DFT results

adsorbate-free Ru(0001) versus β-phase Si3N4(0001) with coverages of 6.0 OH nm⁻² and 6.0 NH nm⁻², initial uptake of tricarbonyl(trimethylenemethane)ruthenium with no inhibitor, 10 Pa precursor partial pressure / transition-state theory on r2SCAN+rVV10 (no better than guessing on published processes) (remark: this method missed its lab check on sticking probabilities; first steps on ideal surfaces, not a film's selectivity; the limits are for a further step that takes 1 s or no time; the slab has a lower form; this approach missed its lab check on selectivity; uptake on Ru(0001) may be too high; uptake on hydroxylated Si3N4 may be too low) / lower limit of log10 of the uptake rate on Ru(0001) over that on hydroxylated Si3N4 at 350 °C 11.5 / upper limit of the base-10 logarithm of the rate of uptake on Ru(0001) relative to that on hydroxylated Si3N4 at 350 °C 13.9